DFT results

1. H-terminated GaN(0001), neutral Y atom on Ga's site, θ(H) = 3/4, in-plane cell area 1.05 nm²: RPBE//r2SCAN+rVV10 (remark: r2SCAN+rVV10 missed its lab check; includes a rearrangement of the surface) ΔE_seg, 5th atomic layer → covered outermost-layer site (< 0 if favourable) 0.24 eV, segregation energy from the fifth atomic layer to a threefold site in the top atomic layer (negative if favorable) -1.29 eV, E_seg (atomic layer 5 → 3, negative if favorable) -0.05 eV